A15 Cr3Si
functional: DFT (r2SCAN)
mean density of states in a window of roughly ±0.2 eV centred on EF: 0.650 states/eV per atom

La4Hf2O (I4/mmm)
functional: BEEF-vdW
mean density of states in a window of roughly ±0.2 eV centred on EF: 1.210 states/eV per atom

RuNi2Cu2Al5 (P4mm)
functional: PBEsol+SOC
mean density of states in a window of roughly ±0.2 eV centred on EF: 0.281 states/eV per atom

Cr7Ge (Pm-3), +2% (111) biaxial strain, out-of-plane dimension fixed
functional: DFT (PBEsol)
mean density of states in a window of roughly ±0.2 eV centred on EF: 0.957 states/eV per atom
total energy per atom referenced to zero strain: 15.70 meV per atom
average in-plane stress (tensile positive): 10.49 GPa

Mn3Ge (Pm-3m)
functional: DFT-LDA
mean density of states in a window of roughly ±0.2 eV centred on EF: 1.142 states/eV per atom
mean Fermi velocity ⟨vF⟩: 2.007 10⁵ m/s
spin polarization P close to the Fermi level: 63.40 %
largest local spin magnetic moment μ_spin: 1.497 Bohr magnetons
VRH shear modulus G: 77.05 GPa
polycrystalline Young's modulus (Hill): 208.2 GPa
experiment: Mn3Ge (D0_19, P63/mmc): ordered moment 2.4 μB (for Mn, 77 K, composition Mn3.4Ge)

GaB3NP3 (Pm)
functional: DFT (r2SCAN)
mean density of states in a window of roughly ±0.2 eV centred on EF: 0.060 states/eV per atom

Au2AgIn2Sn (R3m)
functional: r²SCAN+D3(BJ)
mean density of states in a window of roughly ±0.2 eV centred on EF: 0.344 states/eV per atom

Zr2IrNi3Si4 (P-4m2), (001) biaxial strain, ε = +0.5%
functional: hybrid DFT (HSE06)
mean density of states in a window of roughly ±0.2 eV centred on EF: 0.196 states/eV per atom